Simulation summary

Si3Ge (P-4m2) with Sb on 1.04% of the Si sites (3.8×10²⁰ cm⁻³), ordered alloy, periodic array of neutral dopants, site beside 2 Si and 2 Ge, at the undoped r2SCAN lattice, site symmetry mm2, no spin-orbit coupling | HSE06 on r²SCAN geometries (remark: not checked against measurements; another form is close in energy, and other methods may prefer it) | energy of the conduction valley at 0.33 of the way from Γ to Z relative to the band edge (undoped host): 0.180 eV | change on doping in the energy of the conduction valley at 0.33 of the way from Γ to Z relative to the band edge: 0.002 eV
normal spinel MgAl₂O₄, barium-on-aluminum substitution (Ba_Al), with the pure elements as reservoirs | HSE06 (remark: a lower state may be missing; not checked against measurements) | formation energy with Fermi level in mid gap: 7.09 eV | most stable charge with Fermi level in mid gap: -1 e | formation energy with Fermi level at valence band top (charge +2): 7.72 eV | formation energy with Fermi level at valence band top (charge +1): 8.03 eV | formation energy with Fermi level at valence band top (charge 0): 9.10 eV | formation energy with Fermi level at valence band top (charge -1): 10.69 eV
(CH₃)₂NNH₂* → CH₃N(CH₂)NH₂* + H* on Ir(111) already carrying 2.9 × 10¹⁴ PF₃/cm², 1.03 nm² cell | harmonic transition-state theory on rev-vdW-DF2 (remark: this method missed its lab check on clean surfaces' barriers; may be too fast, as any rise to the separated fragments isn't counted) | log10 of the forward rate constant in s⁻¹ (200 °C): 4.2 | log10 of the forward rate constant in s⁻¹ (300 °C): 5.7 | log10 of the forward rate constant in s⁻¹ (400 °C): 6.8
β-Ga₂O₃, sodium-on-gallium substitution (Na_Ga), octahedral Ga site, neutral, 1e20 defects/cm³ | HSE06 (partly with r²SCAN force constants) + T-matrix and Boltzmann transport (remark: the same calculation in r2SCAN missed its lab check; rough, as an atom is too loosely held to be harmonic) | mean phonon-defect scattering rate (1.5 THz): 250 ns⁻¹ | mean phonon-defect scattering rate (2 THz): 69 ns⁻¹ | mean phonon-defect scattering rate (3 THz): 100 ns⁻¹ | mean phonon-defect scattering rate (4 THz): 130 ns⁻¹ | mean phonon-defect scattering rate (6 THz): 130 ns⁻¹
t-Hf₀.₅Zr₀.₅O₂ (100) slab in vacuum (P42/nmc, 8 cation layers), indexed on a 3.6 × 3.6 × 5.2 Å cell, Hf and Zr in alternate planes, with 3 NH3 taken up on each face per 37 Å² cell | one-shot HSE06 on r²SCAN+rVV10 orbitals and geometries (remark: not checked against measurements; some molecules are loosely bound and turn easily; sensitive to the arrangement of H; the k-mesh can miss a band edge) | ionisation energy (mean of both faces): 5.56 eV | electron affinity (mean of both faces): 0.70 eV | computed band gap (counting any surface states): 4.86 eV
(101)-oriented alpha-cristobalite SiO₂ with a silanol number of 4.9 OH/nm2 (all single silanols), reaction Si-O-H* + Sn(NMe2)4 → Si-O-Sn(NMe2)3* + HNMe2 (next cycle's ligand exchange; following O-H* + SiCl4 → O-SiCl3* + HCl and then O-SiCl3* + H2O → O-SiCl2(OH)* + HCl and then O-SiCl2(OH)* + H2O → O-SiCl(OH)2* + HCl and then O-SiCl(OH)2* + H2O → O-Si(OH)3* + HCl; the grafted Si is bonded to one O of the surface), 1.63 nm² cell | rev-vdW-DF2//r²SCAN+rVV10 (remark: r2SCAN+rVV10 missed its lab check on barriers) | activation barrier (from the adsorbed state): 0.31 eV | transition-state energy (relative to the separated reactants): -1.14 eV | reverse barrier (from the adsorbed products): 0.77 eV | overall barrier (largest rise from any state to a later one, desorption included): 0.76 eV
amorphous 1:3:6 indium-gallium-zinc oxide, 12 O atoms (those within 4 Å of the defect) at an O vacancy (charge 0; the missing O was bonded to 4 Zn; nearest metals Zn at 1.6 Å, Zn at 1.8 Å, Zn at 1.8 Å, Zn at 2.9 Å and Zn at 3.1 Å) | r2SCAN (remark: not checked against measurements; a learned potential made the glass) | mean initial-state O 1s binding-energy shift (relative to the same atoms without the defect): -0.07 eV
SiH3SiH2 adsorbed on Co/Si-terminated CoSi(100) precovered with 4.3 PF3 per nm², 1.17 nm² cell | rev-vdW-DF2 | shortest bond from adsorbate Si to surface Co: 2.18 Å | shortest bond from adsorbate Si to surface Si: 2.42 Å | shortest bond from adsorbate H to surface Si: 1.65 Å | shortest bond from adsorbate H to surface Co: 1.54 Å | longest Si-H bond length within the adsorbate: 1.81 Å | Si-Si bond length within the adsorbate: 2.38 Å
Ru substituting for Cu at the Σ5 (310)[001] symmetric tilt grain boundary in θ-CuAl2, 1.1 solute atoms per nm² | r2SCAN (remark: not checked against measurements; may include another fault beside the boundary; the solute's site lies off the boundary plane) | segregation energy from the same sort of site in bulk CuAl2 (negative if bound) (most stable site): -0.01 eV
Si (space group Fd-3m, no. 227), He interstitial at the 90° Shockley partial dislocation, Burgers vector 1/6⟨112⟩, line along ⟨110⟩, glide plane (111), core structure: glide set, with the double-period reconstruction, one defect per 15.4 Å of line | r2SCAN | distance from He to its nearest atom (at the core, charge 0): 2.62 Å | Löwdin charge of He (at the core, charge 0): 0.04 e | distance of its best site from the core's centre (charge 0): 1.9 Å | excess Voronoi volume of its best site in the clean core (charge 0): 3.4 %
SiCl(NH₂)₃ + NH₃ → Si(NH₂)₄ + HCl (gas-phase protonolysis) | r²SCAN-D4//ωB97X-D3(BJ) | reaction enthalpy at 298 K: 43.3 kJ/mol
TaN (space group P-6m2, no. 187), Y impurity, rich limits set by the pure elements or spontaneous vacancies, ignoring other compounds | RPBE on r²SCAN geometries (remark: the same calculation in r2SCAN missed its lab check) | equilibrium activation energy of diffusion by Ta vacancies, from its most stable site (Ta-rich): 5.86 eV | equilibrium activation energy of diffusion by Ta vacancies, from its most stable site (N-rich): 3.98 eV